First-principles data

Calculations on orthorhombic FrGaSiO4 (Pna21, No. 33) with r2SCANh yield a magnetic moment per atom of 0.00 μB/atom. Calculations on tetragonal Mo5As4 (I4/m, No. 87) with DFT-r2SCAN yield a magnetic moment per atom of 0.00 μB/atom. With DFT-r2SCAN, we obtain for orthorhombic indium tungstate a magnetic moment per atom of 0.00 μB/atom. Calculations on rhombohedral Ti2Nb4Hg4Al2C3 (R-3m, No. 166) with r2SCAN+rVV10 yield a magnetic moment per atom of 0.00 μB/atom.